First-principles data

transition-state theory on optB88-vdW//r²SCAN+rVV10 (no better than guessing on published processes) gives the initial uptake of isopropoxodimethylaluminium with no inhibitor on bare Cu(111) as against amorphous Al2O3 with 7.2 × 10¹⁴ OH/cm² (p_precursor = 10 Pa) (remark: r2SCAN+rVV10 missed its lab check on sticking probabilities; first steps on ideal surfaces, not a film's selectivity; one patch of a glass that a learned potential made; the limits are for a further step that takes 1 s or no time; the slab has a lower form; this approach missed its lab check on selectivity; uptake on Al2O3 may be too high; uptake on Cu(111) may be too high) a lower bound on the base-10 logarithm of the uptake rate on Cu(111) relative to Al2O3 at 350 °C of -1.3 and an upper limit of log10 of the uptake rate on Cu(111) over that on Al2O3 at 350 °C of -0.2.